First-principles data

r2SCAN gives Ta6Mo5Pt (Immm) an imaginary part of the interband dielectric function at 0.5 eV of 114, an imaginary part of the interband dielectric function at 0.75 eV of 60, an imaginary part of the interband dielectric function at 1 eV of 40, an imaginary part of the interband dielectric function at 1.25 eV of 38, an imaginary part of the interband dielectric function at 1.5 eV of 37 and an imaginary part of the interband dielectric function at 2 eV of 31.